[the RPA on the rivals' mixture (on r2SCAN's orbitals)] scandium digermanide (Cmcm, No. 63): RPA energy relative to competing phases = 26 meV atom⁻¹
[HSE06] sulfospurrite (calcium sulfosilicate): theoretical energy gap = 6.20 eV
[r2SCAN+rVV10] GaS2 (P-1): formation energy from the elements = -0.56 eV per atom
[r2SCAN] Ba2Ag3Hg2 (Cmcm, No. 63): volumetric mass density = 8.23 g cm⁻³, E_compound − E_competing phases = 28 meV atom⁻¹, energy of cohesion = 2.30 eV per atom, DOS at E_F = 0.50 per eV per atom